Computed values

wurtzite gallium nitride, Ge replacing Ga (Ge_Ga)
functional: HSE06 + a hydrogenic model with r2SCAN's band mass
remark: the host's gap may be too narrow; this method missed its lab check
transition level ε(0/+) measured from the VBM: 3.19 eV
transition level ε(0/+) measured down from the CBM: 0.03 eV
observed: GaN (P63mc): defect level below the conduction band = 30 meV (for Ge, donor, Ga site, optical studies)

zinc-blende GeSi, interstitial Au (Au_i)
functional: DD-RSH-CAM
remark: a lower state may be missing; spin-orbit coupling matters here, and is left out; a less sure level; less sure for a partly filled d or f shell; this method missed its lab check
transition level ε(0/+) measured from the VBM: 0.68 eV
transition level ε(0/+) measured down from the CBM: 0.33 eV